DFT results

Within r2SCAN+rVV10, monoclinic LaAcIn2Se4 in P2/m is found to have an electron mass (at 13° from a) of 0.67 m_e, an electron mass (along b) of 0.95 m_e and an electron mass (at 13° from the normal to the ab plane) of 1.5 m_e. Within r2SCAN+rVV10, monoclinic Cd3AsIBr2 in Pm is found to have an electron mass (along b) of 0.15 m_e, an electron mass (at 4° from c) of 0.18 m_e and an electron mass (at 4° from the normal to the bc plane) of 0.21 m_e. Within r2SCAN, monoclinic Ba2LaNbO6 in C2/m is found to have an electron mass (along b) of 0.58 m_e, an electron mass (at 5° from c) of 0.65 m_e and an electron mass (at 5° from the normal to the bc plane) of 5.7 m_e. orthorhombic LiMnP3O9 in P2_12_12_1 was studied in r2SCAN+U, where its electron mass (along b) equals 0.52 m_e, its electron mass (along a) equals 0.53 m_e and its electron mass (along c) equals 0.54 m_e. Within r2SCAN, orthorhombic CsLu2F8 in Cmmm is found to have an electron mass (along c) of 1.7 m_e. triclinic C18H11BrCl2N2O in P-1 was studied in r2SCAN+rVV10, where its electron mass (at 17° from a) equals 1.6 m_e, its electron mass (at 16° from [110]) equals 6.9 m_e and its electron mass (at 10° from the normal to the ab plane) equals 19 m_e. monoclinic Na2GeIr2S6 in C2/m was studied in r2SCAN, where its electron mass (at 6° from the normal to the bc plane) equals 1.3 m_e, its electron mass (along b) equals 1.4 m_e and its electron mass (at 6° from c) equals 3.3 m_e. Within r2SCAN+rVV10, monoclinic C14H10N4 in P2_1/c is found to have an electron mass (along b) of 1.3 m_e, an electron mass (at 7° from c) of 1.4 m_e and an electron mass (at 7° from the normal to the bc plane) of 4.6 m_e.